Computed values

With PET-MAD-S 1.6 (machine-learned potential), we obtain for intermetallic YTaPb in P4/nmm, #129 (remark: without LO-TO splitting) a maximum zone-center phonon frequency (no LO-TO splitting) of 179 cm^-1.
Calculations on Ir7In in Fm-3m with r2SCAN yield a longitudinal sound velocity vl (polycrystalline) of 5.273 km s⁻¹, a polycrystalline transverse sound velocity of 2.977 km s⁻¹ and a θD from elastic constants of 401.3 K.
With PBEsol, we obtain for MgBe4SSe4 in R3m (+1% biaxial strain in the (10-10) plane) a reciprocal of the direction-averaged inverse hole effective mass of 0.582 m₀, an E_strain of 1.660 meV per atom and a direction-averaged in-plane stress σip (positive for tension) of 1.522 GPa.
Calculations on intermetallic Y₃CoZn₂ in P4/mmm, #123 (at 3 GPa) with LDA yield a largest atomic spin magnetic moment of 0.123 μ_B.
With PET-OMAD-S (machine-learned potential), we obtain for the tin zinc selenide SnZnSe₂ in P4/mmm, #123 a heat of formation of -0.4 eV per atom.
With SCAN, we obtain for intermetallic AgCu₇ in P-6m2, #187 (at 12 GPa) an average DOS within approximately ±0.2 eV of the Fermi level of 0.298 states/eV per atom.
Calculations on Hf2 S5 Se1 Sn1 in P3m1, #156 with LDA yield a reciprocal of the direction-averaged inverse hole effective mass of 0.272 m₀.
Calculations on the strontium nickel germanide SrNiGe₂ in Cmcm, #63 (biaxially strained by -2.4% in the (010) plane) with PBEsol yield an average DOS within approximately ±0.2 eV of the Fermi level of 0.478 states/eV per atom, an E_strain of 8.163 meV per atom and a direction-averaged in-plane stress σip (positive for tension) of -2.884 GPa.
Calculations on Ga2 Se1 Te1 in Ima2, #46 with HSE06 yield a distance from selenium to the furthest atom in its first coordination sphere of 2.431 angstrom.
With LDA, we obtain for intermetallic USn in R-3m, #166 an average DOS within approximately ±0.2 eV of the Fermi level of 2.468 states/eV per atom, a Fermi-surface average of vF of 2.178 10⁵ m/s, a spin polarization P close to the Fermi level of 45.17 % and a largest atomic spin magnetic moment of 1.488 μ_B.
Calculations on intermetallic Sc₃IrZn₂ in I4/mmm, #139 (ordered, space group I4/mmm, 67% unlike pairs) with PBEsol yield a cell volume per atom of 17 Å3/atom.
With LDA, we obtain for intermetallic Cu₅Al₂ in I4/mmm, #139 (at 2.5 GPa) a cell volume per atom of 12 Å3/atom.